Calculated properties

1. Al2 Ti3 W3 [R32, No. 155], (10-10) slab, 4.1 Å thick layer: r2SCAN meta-GGA average nearest-neighbour interatomic distance 2.529 angstrom, slab thickness between the outermost nuclei 2.837 angstrom, shortest nearest-neighbor distance 2.457 angstrom
2. Pd1 Sc1, (110)-oriented slab, approximately 9 Å thick, with Y on the outermost Sc sites: HSE06 hybrid DFT average DOS within approximately ±0.2 eV of the Fermi level 0.628 states/eV per atom
3. Cd4 S5 Sn1 [I4/mmm, No. 139], neutral Cd vacancy (site 2 of 2), supercell of 50 atoms: DFT (PBEsol) average DOS within approximately ±0.4 eV of the Fermi level 0.137 states/eV per atom
4. Ba2 Ni1 Rh1 [R3m, No. 160], (11-20) slab, 8.5 Å thick layer: HISS (remark: doubtful: it includes the strain energy of another functional's geometry) surface formation energy 0.3 J/m^2
5. Ni1 Pd2 [I4/mmm, No. 139], (100) slab, 5.4 Å thick layer: r2SCAN meta-GGA work function Φ 4.6 eV
6. Ga3 In3 O12 W1 [R3, No. 146], neutral antisite Ga on the In sublattice, supercell of 38 atoms: HSE06 hybrid DFT computed largest eigenvalue gap in the neighborhood of the Fermi level 3.772 eV, computed electronic gap between occupied and empty levels 3.772 eV
7. Cu1 Ir8 [I4/mmm, No. 139], (100) slab, 8.1 Å thick layer: HISS work function Φ 4.4 eV
8. Fe3Co2Ni [P4mm], (110) surface, 6.9 Å film: HSE06 hybrid DFT (remark: doubtful: it includes the strain energy of another functional's geometry) surface formation energy 1.8 J/m^2